Relaxed structures from a DFT study of the etch step (*NH)(*O)Si(OH)2 + H2O(g) → (*NH)Si(OH)3 + *OH (H2O breaking the Si-O back bond, with a neighbouring group of the surface as the proton's relay; once the site has reacted with 1 H2O) on amorphous Si2N2O with 1.7 NH2, 3.4 OH and 3.4 NH per nm²

They can include metastable forms, forms that only their symmetry keeps from distorting, and reference structures, such as a clean host or a free molecule. Many lattices were held, and may come from another functional. Learned potentials proposed many of the starting structures, and made any amorphous part.

A slab (28 H, 38 N, 20 O and 35 Si atoms), relaxed in r2SCAN+rVV10 with the first 43 atoms held:
121
Lattice="10.922 0 0 0.0679 10.7905 0 0 0 25" pbc="T T F"
H 0.708 9.594 6
H 10.115 7.177 6.79
N 0.896 10.101 6.853
H 7.609 5.787 6.981
H 4.85 7.588 7.139
H 3.106 3.447 7.18
H 0.412 4.178 7.151
H 6.426 8.573 7.28
H 3.903 5.499 7.486
H 7.761 3.693 7.649
O 9.733 1.228 7.785
H 4.053 0.94 7.923
N 7.094 8.241 7.956
Si 10.594 10.637 7.956
N 2.712 3.195 8.079
Si 4.576 6.609 8.206
Si 7.427 6.565 8.23
Si 10.137 7.73 8.165
N 9.49 9.339 8.226
N 7.232 0.273 8.261
Si 1.631 9.395 8.302
H 3.095 9.39 8.338
N 7.762 3.069 8.437
Si 1.142 3.917 8.402
H 6.286 0.528 8.525
Si 8.35 1.501 8.583
N 0.922 7.84 8.628
Si 3.59 1.934 8.909
Si 7.85 9.495 8.861
N 6.018 6.035 9.082
N 8.939 6.819 9.06
N 0.775 10.541 9.269
N 3.588 7.161 9.469
O 0.424 2.97 9.571
N 1.164 5.246 9.554
Si 1.85 6.815 9.665
O 4.874 2.335 9.835
O 2.588 1.441 10.069
Si 8.107 3.356 10.133
N 8.503 1.684 10.305
N 9.365 4.446 10.44
Si 9.002 6.091 10.548
Si 0.161 4.258 10.594
Si 1.466 0.431 10.611
N 7.659 9.665 10.609
Si 6.162 5.465 10.721
N 6.689 3.831 10.952
Si 3.831 7.165 11.188
Si 7.77 0.544 11.258
Si 5.567 2.568 11.288
O 10.333 6.601 11.305
N 2.098 7.24 11.35
O 2.446 10.018 11.28
N 7.51 6.333 11.365
O 4.801 5.89 11.493
N 0.458 1.024 11.904
N 6.269 1.112 11.968
O 4.381 8.379 12.131
Si 1.802 8.758 12.074
N 0.137 9.085 12.107
O 4.581 3.33 12.282
N 0.392 4.002 12.341
Si 7.973 9.224 12.307
N 8.816 10.736 12.529
Si 10.417 7.616 12.583
Si 10.477 10.603 12.694
Si 0.845 2.411 12.879
Si 7.965 6.439 13.008
N 8.816 7.925 12.971
N 2.452 2.292 13.364
N 6.643 9.371 13.393
Si 5.92 0.203 13.452
Si 3.701 3.438 13.617
Si 3.976 8.977 13.65
Si 10.654 5.029 13.698
N 8.904 5.159 13.684
N 0.332 6.682 13.741
N 2.31 8.627 13.73
N 4.31 10.679 13.8
O 3.413 4.995 13.886
O 10.911 2.11 14.263
N 6.865 6.507 14.295
O 10.704 10.447 14.333
Si 3.257 1.177 14.432
O 6.6 1.015 14.714
O 6.728 3.735 14.75
H 2.961 5.333 14.692
Si 6.469 8.154 14.681
H 4.545 7.105 14.757
Si 1.387 7.591 14.777
N 4.369 2.457 14.88
Si 7.653 5.06 14.947
N 4.767 8.094 14.885
Si 0.344 0.852 15.235
N 0.22 4.472 15.26
Si 6.009 2.402 15.362
H 10.77 9.059 15.421
N 2.029 0.651 15.51
H 10.691 3.604 15.515
N 2.392 6.675 15.838
H 10.825 5.167 15.938
O 0.455 8.434 15.854
H 7.654 9.541 15.938
H 3.271 7.181 15.97
O 7.333 8.634 15.983
H 2.309 10.648 16.109
O 10.438 0.92 16.629
N 8.094 5.121 16.564
H 1.728 3.953 16.665
N 6.325 2.332 17.038
H 8.642 5.847 16.996
H 7.951 4.31 17.149
H 0.12 7.218 17.284
H 10.921 1.175 17.419
H 6.511 1.426 17.444
O 2.139 4.378 17.435
Si 1.931 5.992 17.358
O 0.348 6.335 17.626
H 5.729 2.87 17.653
O 2.946 6.665 18.443
H 3.081 6.195 19.268

A slab (28 H, 38 N, 20 O and 35 Si atoms), relaxed in r2SCAN+rVV10 with the first 43 atoms held:
121
Lattice="10.922 0 0 0.0679 10.7905 0 0 0 25" pbc="T T F"
H 0.708 9.594 6
H 10.115 7.177 6.79
N 0.896 10.101 6.853
H 7.609 5.787 6.981
H 4.85 7.588 7.139
H 3.106 3.447 7.18
H 0.412 4.178 7.151
H 6.426 8.573 7.28
H 3.903 5.499 7.486
H 7.761 3.693 7.649
O 9.733 1.228 7.785
H 4.053 0.94 7.923
N 7.094 8.241 7.956
Si 10.594 10.637 7.956
N 2.712 3.195 8.079
Si 4.576 6.609 8.206
Si 7.427 6.565 8.23
Si 10.137 7.73 8.165
N 9.49 9.339 8.226
N 7.232 0.273 8.261
Si 1.631 9.395 8.302
H 3.095 9.39 8.338
N 7.762 3.069 8.437
Si 1.142 3.917 8.402
H 6.286 0.528 8.525
Si 8.35 1.501 8.583
N 0.922 7.84 8.628
Si 3.59 1.934 8.909
Si 7.85 9.495 8.861
N 6.018 6.035 9.082
N 8.939 6.819 9.06
N 0.775 10.541 9.269
N 3.588 7.161 9.469
O 0.424 2.97 9.571
N 1.164 5.246 9.554
Si 1.85 6.815 9.665
O 4.874 2.335 9.835
O 2.588 1.441 10.069
Si 8.107 3.356 10.133
N 8.503 1.684 10.305
N 9.365 4.446 10.44
Si 9.002 6.091 10.548
Si 0.161 4.258 10.594
Si 1.466 0.431 10.611
N 7.659 9.665 10.608
Si 6.162 5.465 10.722
N 6.689 3.831 10.952
Si 3.831 7.166 11.188
Si 7.769 0.544 11.258
Si 5.567 2.568 11.288
O 10.334 6.601 11.305
N 2.098 7.24 11.35
O 2.446 10.018 11.28
N 7.51 6.333 11.365
O 4.801 5.89 11.493
N 0.458 1.024 11.904
N 6.269 1.112 11.968
O 4.381 8.379 12.13
Si 1.803 8.758 12.075
N 0.138 9.085 12.109
O 4.581 3.331 12.282
N 0.393 4.002 12.34
Si 7.973 9.224 12.307
N 8.815 10.736 12.528
Si 10.418 7.616 12.583
Si 10.476 10.604 12.695
Si 0.845 2.411 12.878
Si 7.966 6.439 13.008
N 8.817 7.924 12.971
N 2.453 2.291 13.363
N 6.644 9.37 13.394
Si 5.921 0.202 13.453
Si 3.7 3.438 13.617
Si 3.977 8.976 13.65
Si 10.656 5.029 13.698
N 8.907 5.158 13.681
N 0.333 6.683 13.74
N 2.311 8.627 13.731
N 4.31 10.678 13.802
O 3.412 4.995 13.888
O 10.911 2.111 14.263
N 6.867 6.505 14.297
O 10.703 10.449 14.334
Si 3.257 1.176 14.432
O 6.601 1.015 14.714
O 6.728 3.734 14.746
H 2.956 5.328 14.693
Si 6.47 8.152 14.682
H 4.542 7.103 14.757
Si 1.387 7.592 14.777
N 4.369 2.457 14.88
Si 7.658 5.056 14.945
N 4.767 8.092 14.884
Si 0.344 0.854 15.236
N 0.226 4.473 15.257
Si 6.008 2.402 15.361
H 10.765 9.061 15.416
N 2.028 0.652 15.51
H 10.7 3.604 15.515
N 2.388 6.679 15.845
O 0.451 8.436 15.85
H 10.828 5.167 15.936
H 7.636 9.545 15.95
H 3.268 7.182 15.978
O 7.331 8.631 15.984
H 2.31 10.653 16.113
O 10.439 0.926 16.631
N 8.111 5.105 16.558
H 1.737 3.961 16.672
N 6.32 2.336 17.038
H 8.666 5.825 16.993
H 7.944 4.3 17.146
H 0.104 7.224 17.258
H 10.925 1.17 17.422
H 6.529 1.436 17.446
O 2.13 4.389 17.45
Si 1.914 6.002 17.366
O 0.328 6.344 17.615
H 5.71 2.859 17.651
O 2.905 6.684 18.465
H 3.035 6.219 19.294
